With r²SCAN+rVV10, we obtain for Ac2IrTe (R-3m) a N(E_F) of 0.58 per eV per atom.
With r2SCAN, we obtain for SrAgAl3 (I4mm) a N(E_F) of 0.34 per eV per atom.
With r2SCAN, we obtain for Ca2Cu3Ge2 (C2/m) a N(E_F) of 0.29 per eV per atom.
With r2SCAN, we obtain for ScCoSn4 (I4/mcm) a N(E_F) of 0.41 per eV per atom.
Calculations on Na3MnNp2Te6 (C2/m) with r²SCAN+rVV10 yield a N(E_F) of 0.23 per eV per atom.
Calculations on SrAuZn11 (C2/m) with r2SCAN yield a N(E_F) of 0.33 per eV per atom.
Calculations on Ca2Ni2Ga3 (C2/m) with r2SCAN yield a N(E_F) of 0.37 per eV per atom.
With r2SCAN, we obtain for Sr2Mg3Ag (R-3m) a N(E_F) of 0.68 per eV per atom.
With r2SCAN, we obtain for LaScNi2Al4 (Amm2) a N(E_F) of 0.62 per eV per atom.
Calculations on RbCuTeSe3 (P21/m) with r²SCAN+rVV10 yield a N(E_F) of 0.14 per eV per atom.
With r2SCAN, we obtain for NiCu14Si (Amm2) a N(E_F) of 0.32 per eV per atom.
Calculations on SrCa3Ni (Pm-3m) with r2SCAN yield a N(E_F) of 0.51 per eV per atom.
With r2SCAN, we obtain for Ba8PdAu2In (P2/m) a N(E_F) of 0.97 per eV per atom.
Calculations on La3Pd3Zn (Cmcm) with r2SCAN yield a N(E_F) of 0.73 per eV per atom.
Calculations on Ca3Al8 (Immm) with r2SCAN yield a N(E_F) of 0.35 per eV per atom.
With r2SCAN, we obtain for Pd2RhO6 (P42/mnm) a N(E_F) of 0.38 per eV per atom.
Calculations on Ni3AgSb8 (R-3) with r2SCAN yield a N(E_F) of 0.32 per eV per atom.
Calculations on CaCo3P2 (C2/m) with r2SCAN yield a N(E_F) of 0.34 per eV per atom.
Calculations on SrPt4Ga2 (P42/mnm) with r2SCAN yield a N(E_F) of 0.38 per eV per atom.
With r2SCAN, we obtain for ZrTa3V8 (P3m1) a N(E_F) of 1.16 per eV per atom.
Calculations on NaAmS2 (R-3m) with r2SCAN yield a N(E_F) of 0.57 per eV per atom.
Calculations on Zr2TaIr3 (Immm) with r2SCAN yield a N(E_F) of 0.32 per eV per atom.
With r2SCAN, we obtain for Mg2Rh3In (Cmmm) a N(E_F) of 0.38 per eV per atom.
With r2SCAN, we obtain for RuPdPt2 (P4/mmm) a N(E_F) of 1.24 per eV per atom.
With r2SCAN, we obtain for MgNbIr2 (I4/mmm) a N(E_F) of 0.26 per eV per atom.
With r2SCAN, we obtain for LaPt3Cu2 (P6/mmm) a N(E_F) of 0.43 per eV per atom.
Calculations on Hf2TiPd9 (P4/mmm) with r2SCAN yield a N(E_F) of 0.16 per eV per atom.
Calculations on Cr2P (P-62m) with r2SCAN yield a N(E_F) of 0.59 per eV per atom.
Calculations on V2RhGa (I4/mmm) with r2SCAN yield a N(E_F) of 0.38 per eV per atom.
With r2SCAN, we obtain for YNiRu2Ga4 (R-3m) a N(E_F) of 0.54 per eV per atom.
Calculations on ZnAu2GeTe4 (I-42m) with r²SCAN+rVV10 yield a N(E_F) of 0.11 per eV per atom.
With r2SCAN, we obtain for YPdGa (P-62m) a N(E_F) of 0.71 per eV per atom.